Calculations on As5Se8 (F-43m) with r²SCAN+rVV10 yield a total magnetic moment per atom of 0.0 μB/atom.

Calculations on the CaSn2O3 (010) surface (Pcca) with r²SCAN+rVV10 yield an ionization potential (IP) of 5.6 eV.

Calculations on the RbRuS2 (110) surface (C2/c) with DFT (r2SCAN) yield a surface energy of 0.2 J m⁻².

With DFT (r2SCAN), we obtain for Gd6FeBi2 (P-62m) an E_f of -0.6 eV/atom.

With r²SCAN+U with independent particles and HSE06's gap, at 589 nm, we obtain for 6H-CsMnF3 (gap: HSE06, wavelength: 589, thickness: 500) a refractive index n at 589 nm (below the direct band gap) of 1.57 and a birefringence at 589 nm (if below the direct band gap) of 0.002.

Calculations on the Zr2SiN (11-20) surface (P6_3/mmc) with DFT (r2SCAN) yield an E_vac − EF of 3.1 eV.

Calculations on V2SiO5 (P-1) with hybrid DFT (HSE06) (remark: the magnetic order is undecided) yield a largest atom-resolved magnetic moment of 1.53 μ_B, a magnetic polarization J of 0.00 T and a lowest energy among non-FM spin configurations, referenced to FM of -41 meV per magnetic atom.

With G₀W₀@r²SCAN, before the exciton, we obtain for rutile TiO2 a calculated fundamental gap from G0W0 without electron–hole interaction of 3.43 eV.

Calculations on Ni6O7 (P-1) with r²SCAN+U yield an atomic volume of 10 Å^3/atom.

Calculations on the SrIn2P2 (20-21) surface (P6_3/mmc) with DFT (r2SCAN) (remark: may be polar) yield a surface energy of 0.8 J m⁻².

Calculations on Ag2SnSe2S (Cmc2_1) with r²SCANh yield a calculated E_gap of 0.9 eV.

With DFT (r2SCAN), we obtain for the (121) surface of Ca3Au4Ga4 (Immm) a surface energy of 0.8 J m⁻².

With DFT (r2SCAN), we obtain for BaCu2O2 (I4_1/amd) an elongation of the crystal's equilibrium form of 1.04, a flatness of the equilibrium crystal shape of 1, a Wulff area fraction of the main facet family of 36 %, a weighted surface energy of the Wulff shape of 0.71 J m⁻², a formation energy E_f of 5 nm NPs of -1.402 eV/atom and an equilibrium morphology sphericity of 0.94.

With the study of adsorption in the RPA (on RPBE's orbitals and structures), we obtain for the HoNiGe3 (010) surface (Cmmm) an energy of on-top CO relative to the most favourable alternative site in the random-phase approximation of 0.18 eV.

With DFT (r2SCAN), we obtain for CaSb2S2F4 (I4/mmm) a total magnetic moment per atom of 0.0 μB/atom.

Calculations on a dilute B solute in TaNb4C4 (I4/m) with DFT (PBEsol) yield a heat of solution of boron on the carbon sublattice of -0.68 eV, a solution energy of B on the C site at saturation of 0.55 eV and a ΔV per B-for-C substitution of 2.3 Å^3.